r2SCAN+rVV10 run on hexagonal CInTe (No. 187), temperature: 300 (remark: without scattering by electrons) finished: maximum directional lattice thermal conductivity at 300 K from the Boltzmann transport equation with r2SCAN = 83.84 W m⁻¹ K⁻¹, κL (avg., isotopically pure, 300 K, r2SCAN-BTE) = 62.43 W m⁻¹ K⁻¹, κph,a (300 K, r2SCAN BTE) = 83.84 W m⁻¹ K⁻¹, phonon thermal conductivity along b at 300 K from r²SCAN Boltzmann transport calculations = 83.84 W m⁻¹ K⁻¹, c-axis lattice thermal conductivity at 300 K from the Boltzmann transport equation with r2SCAN = 0.70 W m⁻¹ K⁻¹
r²SCAN run on orthorhombic GaN2Ti4 (No. 63) finished: average volume per atom = 12 A^3/atom
r²SCAN run on Mg4Ga2SiB2 (P-6m2) finished: hyperbolic bandwidth = 0.03 eV, metric chroma (C*) = 7, lightness L* = 86, CIELAB a* = 3, b* value = -7, minimum principal-axis plasma energy ħω_p,min = 4.97 eV
r²SCAN run on Hf4Pd3Se (Amm2) finished: calculated density = 12.49 g/cm3, energy above the convex hull of competing phases = 135 meV per atom, cohesive energy per atom = 5.75 eV atom⁻¹, Fermi-level density of states = 0.62 per eV per atom
HISS run on tetragonal AlCu4Ga3Se8 (No. 81) finished: calculated HISS band gap = 2.03 eV
r²SCAN run on triclinic Ba2Sb4Si (No. 2) finished: rigidity modulus = 18 GPa, Young's modulus of elasticity = 45 GPa
r2SCAN+rVV10 run on monoclinic Ga3Ge2Te2Zn (No. 5) finished: incompressibility = 54 GPa
r²SCAN run on Sc3SiSe2 (C2/m) finished: electrical resistivity due to phonon scattering at 300 K in the direction of highest conductivity, calculated with r²SCAN = 18.92 μΩ cm, r2SCAN electrical resistivity anisotropy ratio (max/min) = 1.12, phonon-limited resistivity at 77 K from the Ziman formula (r2SCAN) = 2.28 μΩ cm, r2SCAN phonon-limited TCR at 300 K = 0.384 % per K, Drude momentum relaxation time at T = 300 K calculated with r²SCAN = 16.7 fs, ħω_p (r²SCAN) = 3.86 eV